First-principles data

compound	space group	case	method	remark	result
tetragonal Al2ZnSc3	#123	+1.5% (110) biaxial strain	HSEsol	-	lowest optical phonon frequency at Γ (imaginary shown as negative) 118.1 1/cm
orthorhombic ordered YHf0.5Zr0.5Sb	#71	-	GAM	-	electronic DOS in a window of about ±0.4 eV centered on the Fermi energy 0.905 states/eV per atom; mixing enthalpy with respect to I4/mmm YZrSb and I4/mmm YHfSb -1.682 meV per atom
rhombohedral InCdPSe	#160	-	GGA-PBEsol	-	formation energy -0.37 eV/atom
orthorhombic CrNb5	#65	at a pressure of 5 GPa	r²SCAN	without LO-TO splitting	ω_max(Γ) 254 1/cm
monoclinic ordered Hg0.5Zn0.5SnS2	#12	-	SevenNet-l3i5 (machine-learned potential)	-	mean atomic volume 23.5 Å3/atom
Ge3Sn	P3m1	-	HSE	-	calculated E_gap 0.00 eV
tetragonal ordered In0.5Al0.5As0.25Sb0.75	#115	-	PET-OMAD-S (machine-learned potential)	-	mean atomic volume 30.2 Å3/atom
Heusler InPd2Zr	-	-	LDA	-	mean atomic volume 16.9 Å3/atom
hexagonal PdNbGe	#186	-	PET-MAD-S 1.6 (machine-learned potential)	-	formation energy -0.39 eV/atom
monoclinic PbBaSr2S4	#10	-	DD-r²SCANH	-	calculated smallest direct gap 3.826 eV
orthorhombic Mn2Ca3O5	#71	-	r²SCAN	-	lowest optical phonon frequency at Γ (imaginary shown as negative) 112.1 1/cm
Rb3KS2	P-4m2	-	HSEsol	-	calculated smallest direct gap 2.897 eV